## strontium trisulfide (space group No. 113)
r2SCAN results
remark: signs depend on the cell's orientation
d14 (SHG): -2.48 pm/V

## CaMo2O7 (space group No. 4)
r2SCAN results
remark: signs depend on the cell's orientation
d16 (SHG): -0.37 pm/V
d14 (SHG): 0.09 pm/V
d22 (SHG): -0.06 pm/V
d23 (SHG): 0.03 pm/V